Simulation summary

GGA-PBEsol run on tetragonal Mo3Ru2Cu3 (space group #115) finished: lowest zone-center optical phonon frequency (negative if imaginary) = 110.7 1/cm, ρph(300 K) in the ab plane = 75.93 micro-ohm cm, 300 K lattice-scattering resistivity along c = 75.72 micro-ohm cm, dimensionless electron–phonon coupling λel-ph = 0.984, electronic mean free path at T = 300 K = 1.948 nm